Computed values

formula & symmetry & system & functional & remark & Fermi level above the bulk VBM at which the defect at the core changes between charge states +1 and -1 [eV] & Fermi level above the bulk VBM at which the defect at the core changes between charge states -1 and -2 [eV] \\
\hline
GaP & F-43m & Si on Ga's site at the P core of the 90° Shockley partial, Burgers vector 1/6⟨112⟩, line along ⟨110⟩, glide plane (111), core structure: glide set, with the double-period reconstruction, one defect per 15.4 Å of line & r²SCAN & not checked against measurements; includes the potential of a charged line, which depends on the cell & 0.75 & 0.90 \\